{"formula": "AgTe5", "sg": "Cmcm", "xc": "r²SCAN+D4", "bulk modulus B [GPa]": 50}
{"formula": "SnV2Br6", "sg": "P-31c", "xc": "r²SCAN+rVV10", "modulus of rigidity [GPa]": 6, "elastic modulus [GPa]": 18}
{"formula": "SrAgTeF", "sg": "P4/nmm", "xc": "DFT (r2SCAN)", "ε_∞ (r2SCAN)": 5.70}
{"formula": "InAlN2", "sg": "P1", "case": "substitutional zirconium on the aluminum site", "xc": "derived from HSE06, and from a hydrogen-like model (on r²SCAN+rVV10's band mass), and from the study of a defect (r²SCAN+rVV10, against HSE06's band edges)", "ionized Zr defect formation energy at E_F = E_CBM [eV]": 0.15}